| crystal | space group | system | theory | cell parameter a [Å] | lattice constant b [Å] | lattice parameter c [Å] | density ρ [g cm⁻³] | average nearest-neighbor distance [Å] | shortest O nearest-neighbour distance [Å] | measured |
|---|---|---|---|---|---|---|---|---|---|---|
| ScYO$_3$ | P2/m | +1% biaxial strain parallel to (001) | PBE | 5.860 | 3.623 | 6.008 | 4.739 | 2.144 | 2.031 | unstrained ScYO3 (perovskite, Pnma): density = 4.931 g/cm³ (from unit-cell volume) |